Calculated properties

According to r2SCAN+rVV10, NaCaAlCl6 (P312) has a valence-band separation Ev1 − Ev2 of 0.00 eV.
According to DFT (r2SCAN), Tl3DyAs2O6 (P-3m1) has a valence-band separation Ev1 − Ev2 of 0.04 eV.